DFT results

We ran PBE on In8 S1 Se1 Te6 in Cmm2 (uniaxially strained by +2% along [001]) and found that its average volume per atom is 33 Å^3/atom.
When B2 SiRu is calculated with vdW-DF-cx, the average volume per atom is 12 Å^3/atom.
We ran PBEsol on Ba2 Cu3 O8 Y1 in P4/mmm (+2% (001) biaxial strain) and found that its average volume per atom is 12 Å^3/atom.
When Ga2 N1 P1 in P3m1 is calculated with rev-vdW-DF2, the average volume per atom is 16 Å^3/atom.